Computed values

Compound & Space group & System & Method & Remark & Result \\
\hline
amorphous InGaZnO_x (In/Ga/Zn molar ratio 5/1/6) & - & O atom (bonded to 2 In and 2 Zn; to 2 In and 3 Zn without the defect; 2.90 Å from the defect) at an O vacancy (charge 0; the missing O was bonded to 1 In and 2 Zn; nearest metals In at 1.3 Å, Zn at 1.7 Å, Zn at 2.7 Å, Zn at 2.8 Å and Zn at 3.2 Å) & r2SCAN & not checked against measurements; a learned potential made the glass; includes a lasting rearrangement of the glass; with the core hole its sign may differ & O 1s binding energy shift without final-state effects, relative to the O average in the defect-free film -0.03 eV; defect-induced initial-state shift in the O 1s binding energy of the same atom -0.10 eV \\
single Mn adatom at a square-microfacet (A-type) step on the Al(111) surface & - & - & transition-state theory on PBEsol with r2SCAN+rVV10's prefactor & the same calculation in r2SCAN+rVV10 missed its lab check on barriers; the adatom is metastable, as it's lower once it enters or rearranges the surface; the prefactor is assumed, and may be tenfold off; only a scale, as the barrier is under 3 kT & kex,down per path (T = 100 °C) 1.9e+11 s⁻¹; kex,down per path (T = 250 °C) 3.8e+11 s⁻¹; kex,down per path (T = 400 °C) 5.6e+11 s⁻¹ \\
monoclinic ZrO2 & - & complex formed by Cl replacing O and La replacing Zr (Cl_O–La_Zr), charge -1, spin 1/2, on the O site with 3 Zr at a mean 2.09 Å, about C1 symmetry, nucleus: Zr with 7 O at 2.05 to 2.28 Å, 5.57 Å from the atom with the most spin & HSE06 & hardly checked against measurements for such a metal; much of the isotropic part may be the PAW potential's error; the isotropic part is numerically unsure by about 3 MHz; the orbital term is left out, and may be large; the isotropic part lacks core polarization & ⁹¹Zr hyperfine interaction tensor eigenvalue closest to zero -4.46 MHz; ⁹¹Zr hyperfine interaction tensor eigenvalue of second-largest magnitude -5.17 MHz; zirconium-91 principal hyperfine coupling (largest in magnitude) -5.51 MHz \\
a single Ni adatom on Os(0001) & - & - & r2SCAN+rVV10 & - & adatom–Os bond length (shortest) at the most stable site 2.38 Å; zad − z_top(clean) at the lowest-energy site 1.72 Å; Bader partial charge at the energetically preferred site 0.07 e; abs(μ_spin) on the adatom (Hirshfeld, lowest site) 0.00 μB; E_hcp − E_fcc -0.265 eV \\
Si & No. 227 & interstitial gallium atom at the Frank partial dislocation bounding an extrinsic stacking fault, Burgers vector 1/3⟨111⟩, line along ⟨110⟩, fault plane (111), core structure: 5/7 ring, with every atom fourfold, one defect per 15.4 Å of line & HSE06 on r2SCAN geometries & the same calculation in r2SCAN missed its lab check & binding energy to the dislocation in charge state +1 (positive = attractive) 1.51 eV \\
Si0.5Ge0.5(100)-(2×1), with one Cl on each dimer atom & - & N atom (bonded to 2 H and C, and to Si of the surface; donating 2 H bonds to Cl) of intact adsorbed aniline, coverage 0.82 per nm² & r2SCAN ΔSCF on r2SCAN+rVV10 geometries & not checked against measurements; one random arrangement of the alloy & N 1s CLS vs. N bonded to 2 H and C in gaseous benzenamine 0.90 eV; initial-state part of the N 1s shift (relative to N bonded to 2 H and C in gaseous aniline) 3.25 eV; final-state (screening) part of the N 1s shift (relative to N bonded to 2 H and C in gaseous aniline) -2.35 eV \\
amorphous GaZnO_x (Ga/Zn = 1/2) & - & Ga atom (neighbours O at 1.82, 1.88 and 1.88 Å; H at 1.59 Å; nearest metal Zn at 2.82 Å; 1.59 Å from the defect) at interstitial H (charge -1; as H on metal; nearest metals Ga at 1.6 Å, Zn at 1.7 Å, Zn at 2.8 Å, Ga at 3.1 Å and Zn at 3.4 Å) & LAK ΔSCF on r2SCAN geometries & not checked against measurements; a learned potential made the glass; usually not the lowest form at this charge; includes a lasting rearrangement of the glass; without the cell's charged background, about 0.2 eV higher per unit of positive charge & ΔBE(Ga 2p) relative to the Ga mean in the defect-free film -0.07 eV \\
rutile SnO2 & P42/mnm & Ga on Sn's site next to Ga on Sn's site, charge -1, spin 1/2, about Cs symmetry, nucleus: Sn with 6 O at 2.05 to 2.10 Å, 3.64 Å from the atom with the most spin & DD-PBE0 on HSE06 geometries & - & net spin within the atom's Voronoi cell 0.000 electrons \\
F on O's site in amorphous InGaZnO4 (cooled at 3 K/ps) & - & mean over sites & r2SCAN & a learned potential made the glass; not checked against measurements; some of the neutral vacancies are shallow in r2SCAN, and may ionise in a larger cell & Fermi level, counted upwards from the conduction band minimum, at which the ion takes two electrons and parts into a neutral O vacancy and a distant ion (charge +1) 0.81 eV \\
wurtzite GaN & No. 186 & complex formed by Mg replacing Ga and Zn replacing Ga (Mg_Ga–Zn_Ga), charge -1, spin 1/2, about C1 symmetry, nucleus: N with 2 Ga at 1.92 to 1.93 Å, 1 Zn at 2.06 Å and 1 Mg at 2.10 Å, with the most spin & HSE06 & - & ¹⁴N principal hyperfine coupling constant (smallest in magnitude) -9.56 MHz; intermediate-magnitude principal value of the ¹⁴N hyperfine tensor -9.64 MHz; largest-magnitude principal component of the nitrogen-14 hyperfine interaction 79.0 MHz; core-polarization correction to the ¹⁴N Fermi-contact hyperfine coupling -30.0 MHz \\
wurtzite BeO & - & K replacing Be (K_Be) & r2SCAN with HSE06 band edges & a further charge may be stable; this method missed its lab check & highest stable charge q 0.00 e; lower limit of the stable charge states -1 e \\
reaction SiH2I2* → SiHI2* + H* on Si-terminated IrSi(011) (axes b < a < c) precovered with 2.5 CH2CHCH2 per nm² & - & periodic surface cell of 1.57 square nanometres & r2SCAN+rVV10//rev-vdW-DF2 & the same calculation in rev-vdW-DF2 missed its lab check on clean surfaces' barriers; it may split as it lands & reaction barrier measured from the adsorbed reactant 0.31 eV \\
V_O defect in amorphous In-Ga-Zn oxide, In/Ga/Zn = 3/2/1 & - & model 6 (174 atoms/cell) & DD-PBE0 & a learned potential made the glass; not checked against measurements & CTL (+2/0) depth from the CBM, most stable site at each charge -0.13 eV \\
BH3(ads) → BH2(ads) + H(ads) on acetylacetonate-covered Mo(321) (1.8 ligands/nm²) & - & 1.67 nm² cell, acac: acetylacetonate & RPBE//rev-vdW-DF2 & the layer has a lower arrangement that the search missed & reaction barrier measured from the adsorbed reactant 0.05 eV; reverse activation barrier from the separately adsorbed products 0.31 eV \\
As vacancy decorated with 2 H near the interface of Al2O3 on an As-terminated In0.5Ga0.5As(001) substrate & - & in the In0.5Ga0.5As, 1.1 Å away from interface 1 with Al2O3, top (001) face, arsenic termination & HSE06 & one site in one model; the passivant doesn't stay bonded at the defect; its depth differs with its charge & total spin magnetic moment (q = +2) 1 μB; largest atomic Hirshfeld spin population, on Ga, charge state +2 0.42 μB \\
reaction Rh(MeCp)(chd)* → Rh(cyclo[CH2CHCHCHCHCH])(MeCp)* + H* on Rh(100) & - & chd: 1,3-cyclohexadiene & RPBE//rev-vdW-DF2 & a lower path, on which other bonds change too, may exist & transition-state energy referenced to the vapor-phase reactant 1.13 eV \\
α-Ge & - & complex formed by substitutional Al and substitutional In (Al_Ge–In_Ge), spin magnetic moments of 1 and 0 μB in charge states -1 and -2, respectively & r2SCAN + one-dimensional multiphonon theory with HSE06 coupling & the pair isn't bound at some charges; from an extrapolated curve; other routes probably dominate; such values missed their lab check badly, and real capture can be far faster & direct nonradiative multiphonon hole capture cross section at T = 300 K, initial charge state -2 1.1e-17 cm² \\
fluorinated β-Ga2O3(010) with 11.6 F/nm² & - & ligand transfer F* + GaCl3 → Cl* + GaFCl2, which hands Cl to a top Ga atom (originally bonded to 3 F and 2 O), in-plane supercell area: 1.37 nm2 & ωB97M-V//r2SCAN+rVV10 & not checked against measurements; the surface is metastable, as it has a lower form & energy of the most strongly bound state found relative to the separated reactants -2.15 eV \\
amorphous InZnO_x (In/Zn = 1/5) & - & Zn atom (bonded to 4 O; 3.67 Å from the defect) at an O vacancy (charge 0; the missing O was bonded to 4 Zn; nearest metals Zn at 1.6 Å, Zn at 1.7 Å, Zn at 1.8 Å, Zn at 2.5 Å and In at 3.0 Å) & r2SCAN & not checked against measurements; a learned potential made the glass; it may ionize in a larger cell; with the core hole its sign may differ & Zn 1s binding energy shift without final-state effects, relative to the Zn average in the defect-free film -0.04 eV; defect-induced initial-state shift in the Zn 1s binding energy of the same atom 0.12 eV \\
ferroelectric orthorhombic HfO2 & - & complex formed by Ta replacing Hf and H in an interstitial position (Ta_Hf–H_i), charge -1, spin 1/2, about C1 symmetry, nucleus: O with 1 Ta at 2.13 Å and 3 Hf at 2.19 to 2.25 Å, 2.13 Å from the atom with the most spin & PBEsol on HSE06 geometries & the electron may be partly the host's own & isotropic hyperfine interaction with the oxygen-17 nucleus 0.99 MHz; A_dip(¹⁷O) (A∥ = A_iso + 2A_dip) -4.24 MHz; ¹⁷O NQCC 1.67 MHz; net spin within the atom's Voronoi cell 0.038 electrons \\
reaction Al(iPr-amd)Cl2* → Al(iPr-amd)Cl* + Cl* on Al-terminated θ-CuAl2(001) & - & iPr-amd: N,N'-diisopropylacetamidinate & harmonic transition-state theory on r2SCAN+rVV10//rev-vdW-DF2 & the same calculation in rev-vdW-DF2 missed its lab check on barriers & log₁₀ of the surface reaction probability per collision from the gas phase at 300 °C 0.0 \\
amorphous InZnO_x (In/Zn = 1/3) & - & O atom (bonded to 1 In and 3 Zn; to 1 In and 4 Zn without the defect; 3.80 Å from the defect) at an O vacancy with one H 4.1 Å away (charge -1; as H on metal; the missing O was bonded to 1 In and 3 Zn; the metals nearest to the vacant site are In at 1.4 Å, Zn at 1.8 Å, Zn at 2.1 Å, Zn at 2.7 Å and Zn at 3.3 Å) & r2SCAN & not checked against measurements; a learned potential made the glass; it may ionize in a larger cell; metals trap two of the electrons, and in HSE06 such forms are almost never as stable as charge +1; without the cell's charged background, about 0.2 eV higher per unit of positive charge; with the core hole its sign may differ & O 1s binding energy shift without final-state effects, relative to the O average in the defect-free film -0.21 eV; defect-induced initial-state shift in the O 1s binding energy of the same atom -0.13 eV \\
amorphous InGaO_x (In/Ga = 1/5) & - & Ga atom (bonded to 4 O; 3.64 Å from the defect) at an O vacancy holding one H (charge -1; as H on metal; the missing O was bonded to 1 In and 2 Ga; nearest metals Ga at 1.3 Å, Ga at 2.0 Å, In at 2.2 Å, Ga at 3.5 Å and Ga at 3.6 Å) & r2SCAN & such values missed their lab check; a learned potential made the glass; metals trap two of the electrons, and in HSE06 such forms are almost never as stable as charge +1 & C_Q(⁷¹Ga) -8.9 MHz; quadrupolar asymmetry 0.63 \\
Pt interstitial inside the layer of free-standing monolayer 2H-MoTe2 & - & - & HSE06 & the spin is unsure; such sites, shapes and spins missed their lab check & spin magnetic moment per supercell, charge state +2 2 μB \\